{"formula": "trigonal Ni3Cu2Al intermetallic", "sg": "P-3", "xc": "HSEsol", "density of electronic states g(E) within roughly 0.4 eV on either side of the Fermi level [states/eV per atom]": 0.439}